Computed values

Task: estimate the hybrid DFT (HSE06) result for monoclinic SrLaMgTaO6 (Pc).
Answer: calculated band gap 5.89 eV

Task: estimate the the Boltzmann equation for a metal (r2SCAN, scaled by Ziman's formula, with PBEsol's spin-orbit correction) result for orthorhombic Pt3Sn2Bi (Cmcm).
Answer: phonon-limited resistivity at 77 K by Ziman's formula in r2SCAN, with any correction for spin-orbit coupling 8.74 μΩ cm